Calculated properties

r2SCAN+rVV10 predicts that a (211) slab of tetragonal CaY2Se4 (space group I-42d, tetragonal) has a surface energy per unit area of 0.77 J/m².
r2SCAN predicts that the (221) surface of Ag8InAl6TcF32 (space group P-1) has a surface energy per unit area of 0.41 J/m².
r2SCAN predicts that a (10-12) slab of trigonal TlTiSbO6 (space group P312, trigonal) has a surface energy per unit area of 1.03 J/m².
r2SCAN+rVV10 gives a (100) slab of monoclinic ZnInGeAs3 (space group Cm, monoclinic) a surface energy per unit area of 0.81 J/m².